A Ga atom (bonded to 4 O; 3.33 Å from the defect) at an O vacancy holding one H (charge -1; as H on metal; the missing O was bonded to 4 Ga; nearest metals Ga at 1.4 Å, Ga at 1.8 Å, Ga at 2.3 Å, Ga at 2.5 Å and Ga at 3.3 Å) in amorphous indium-gallium oxide (1:5 In:Ga) was studied in r2SCAN meta-GGA (remark: not checked against measurements; a learned potential made the glass; it may ionize in a larger cell; metals trap two of the electrons, and in HSE06 such forms are almost never as stable as charge +1; without the cell's charged background, about 0.2 eV higher per unit of positive charge; with the core hole its sign may differ), where its Ga 1s binding energy shift in the initial-state approximation, relative to the Ga mean in the pristine film equals 0.20 eV and its initial-state Ga 1s core-level shift (CLS) from the same atom's binding energy in the pristine structure equals -0.23 eV.